1. amorphous SiO2 surface bearing 4.1 OH groups per nm², WCl5 adsorbed, 1.45 nm² cell: transition-state theory on rev-vdW-DF2//r²SCAN+rVV10 (remark: not checked against measurements; one patch of a glass that a learned potential made; the slab has a lower form) activation energy for molecular desorption from the Arrhenius equation at 250 °C 0.91 eV, log10 k_des (k_des in s⁻¹) for desorption of the intact molecule at 150 °C 7.2, log10 k_des (k_des in s⁻¹) for desorption of the intact molecule at 250 °C 9.3, log10 k_des (k_des in s⁻¹) for desorption of the intact molecule at 350 °C 10.7, log10 k_des (k_des in s⁻¹) for desorption of the intact molecule at 450 °C 11.7
2. bare Ru(0001) slab, tricarbonyl(1,3-cyclohexadiene)ruthenium adsorbed on a full inhibitor layer of ethanol (bound by EtOH → C2H5O* + ½ H2; 5.7 per nm²), less one molecule per cell,, 1.57 nm² cell: transition-state theory on optB88-vdW//r²SCAN+rVV10 (remark: not checked against measurements; it binds more strongly between the inhibitors; with estimated vibrations) activation energy for molecular desorption from the Arrhenius equation at 250 °C 0.76 eV, log10 k_des (k_des in s⁻¹) for desorption of the intact molecule at 150 °C 8.9, log10 k_des (k_des in s⁻¹) for desorption of the intact molecule at 250 °C 10.7, log10 k_des (k_des in s⁻¹) for desorption of the intact molecule at 350 °C 11.9
3. a-Si3N4 with 4.3 NH2/nm² and 4.3 NH/nm², bis(acetylacetonato)dioxomolybdenum adsorbed on a full inhibitor layer of acetylacetone (enol) (bound by Hacac + NH2* → C5H7O2* + NH3; 3.4 per nm²), less one molecule per cell,, 1.16 nm² cell: transition-state theory on HSE06-D3(BJ)//r²SCAN+rVV10 (remark: not checked against measurements; crowded by its periodic images; one patch of a glass that a learned potential made; the slab has a lower form; with estimated vibrations) activation energy for molecular desorption from the Arrhenius equation at 250 °C 1.04 eV, log10 k_des (k_des in s⁻¹) for desorption of the intact molecule at 150 °C 6.2, log10 k_des (k_des in s⁻¹) for desorption of the intact molecule at 250 °C 8.6, log10 k_des (k_des in s⁻¹) for desorption of the intact molecule at 350 °C 10.2
4. amorphous HfO2 with 6.7 OH per nm², hexanethiol adsorbed, 1.19 nm² cell: transition-state theory on r²SCAN+rVV10 (remark: not checked against measurements; one patch of a glass that a learned potential made) activation energy for molecular desorption from the Arrhenius equation at 250 °C 1.13 eV, log10 of the frequency factor for molecular desorption in s⁻¹ at 250 °C 18.2, log10 k_des (k_des in s⁻¹) for desorption of the intact molecule at 150 °C 4.6, log10 k_des (k_des in s⁻¹) for desorption of the intact molecule at 250 °C 7.2, log10 k_des (k_des in s⁻¹) for desorption of the intact molecule at 350 °C 9.0, log10 k_des (k_des in s⁻¹) for desorption of the intact molecule at 450 °C 10.2
5. hydroxylated m-ZrO2(-111) with 4.5 bridging OH/nm², bis(ethylcyclopentadienyl)ruthenium adsorbed on a full inhibitor layer of 3-hexyne (bound by hexyne + H* → C6H11*; 3.0 per nm²), less one molecule per cell,, 1.33 nm² cell: transition-state theory on r²SCAN+rVV10 (remark: not checked against measurements; the reference layer relaxed to a lower form; with estimated vibrations) activation energy for molecular desorption from the Arrhenius equation at 250 °C 0.68 eV, log10 of the frequency factor for molecular desorption in s⁻¹ at 250 °C 18.2, log10 k_des (k_des in s⁻¹) for desorption of the intact molecule at 150 °C 10.1, log10 k_des (k_des in s⁻¹) for desorption of the intact molecule at 250 °C 11.7, log10 k_des (k_des in s⁻¹) for desorption of the intact molecule at 350 °C 12.7
6. amorphous Al2O3 surface bearing 7.2 OH groups per nm², PCl3 adsorbed, 1.11 nm² cell: transition-state theory on HSE06-D3(BJ)//r²SCAN+rVV10 (remark: not checked against measurements; includes a surface proton's move; one patch of a glass that a learned potential made; the slab has a lower form) activation energy for molecular desorption from the Arrhenius equation at 250 °C 0.77 eV, log10 k_des (k_des in s⁻¹) for desorption of the intact molecule at 150 °C 7.8, log10 k_des (k_des in s⁻¹) for desorption of the intact molecule at 250 °C 9.5, log10 k_des (k_des in s⁻¹) for desorption of the intact molecule at 350 °C 10.7, log10 k_des (k_des in s⁻¹) for desorption of the intact molecule at 450 °C 11.5
7. amorphous WO3 with 4.1 OH per nm² (a model of tungsten's native oxide), H2O adsorbed on a full inhibitor layer of acetic acid (bound by AcOH + OH* → C2H3O2* + H2O; 3.4 per nm²), 1.46 nm² cell: transition-state theory on optB88-vdW//r²SCAN+rVV10 (remark: r2SCAN+rVV10 missed its lab check on layers' densities and losses; one patch of a glass that a learned potential made) activation energy for molecular desorption from the Arrhenius equation at 250 °C 0.76 eV, log10 k_des (k_des in s⁻¹) for desorption of the intact molecule at 150 °C 7.7, log10 k_des (k_des in s⁻¹) for desorption of the intact molecule at 250 °C 9.4, log10 k_des (k_des in s⁻¹) for desorption of the intact molecule at 350 °C 10.6, log10 k_des (k_des in s⁻¹) for desorption of the intact molecule at 450 °C 11.4
8. bare W(110), Hf(NO3)4 adsorbed on a full inhibitor layer of acetic acid (bound by AcOH → C2H3O2* + ½ H2; 7.4 per nm²), less one molecule per cell,, 1.48 nm² cell: transition-state theory on r²SCAN+rVV10 (remark: not checked against measurements; the adsorbed precursor is ionized, so this holds only at about one per cell; with estimated vibrations) activation energy for molecular desorption from the Arrhenius equation at 250 °C 0.96 eV, log10 of the frequency factor for molecular desorption in s⁻¹ at 250 °C 17.7, log10 k_des (k_des in s⁻¹) for desorption of the intact molecule at 150 °C 6.2, log10 k_des (k_des in s⁻¹) for desorption of the intact molecule at 250 °C 8.4, log10 k_des (k_des in s⁻¹) for desorption of the intact molecule at 350 °C 9.9
9. bare Mo(110) slab, MoCl5 adsorbed on a full inhibitor layer of diethyl sulfide (bound by Et2S → C2H5S* + C2H5*; 2.6 per nm²), 1.54 nm² cell: transition-state theory on optB88-vdW//r²SCAN+rVV10 (remark: not checked against measurements; the inhibitors move aside, over an unknown barrier; with estimated vibrations) activation energy for molecular desorption from the Arrhenius equation at 400 °C 4.18 eV, log10 k_des (k_des in s⁻¹) for desorption of the intact molecule at 250 °C -22.3, log10 k_des (k_des in s⁻¹) for desorption of the intact molecule at 400 °C -13.3, log10 k_des (k_des in s⁻¹) for desorption of the intact molecule at 550 °C -7.6
10. TiN(100) (clean surface), bis(cyclopentadienyl)ruthenium adsorbed on a full inhibitor layer of butanethiol (bound by BuSH → C4H9S* + ½ H2; 5.6 per nm²), less one molecule per cell,, 1.78 nm² cell: transition-state theory on rev-vdW-DF2//r²SCAN+rVV10 (remark: not checked against measurements; the reference layer relaxed to a lower form; with estimated vibrations) activation energy for molecular desorption from the Arrhenius equation at 250 °C 0.35 eV, log10 k_des (k_des in s⁻¹) for desorption of the intact molecule at 150 °C 12.1, log10 k_des (k_des in s⁻¹) for desorption of the intact molecule at 250 °C 12.9
11. bare Cu(111), RuO4 adsorbed on a full inhibitor layer of butanoic acid (bound by nPrCOOH → C4H7O2* + ½ H2; 6.1 per nm²), less one molecule per cell,, 1.48 nm² cell: transition-state theory on optB88-vdW//r²SCAN+rVV10 (remark: not checked against measurements; it binds more strongly between the inhibitors; the adsorbed precursor is ionized, so this holds only at about one per cell; with estimated vibrations) activation energy for molecular desorption from the Arrhenius equation at 250 °C 0.74 eV, log10 k_des (k_des in s⁻¹) for desorption of the intact molecule at 150 °C 6.6, log10 k_des (k_des in s⁻¹) for desorption of the intact molecule at 250 °C 8.3, log10 k_des (k_des in s⁻¹) for desorption of the intact molecule at 350 °C 9.4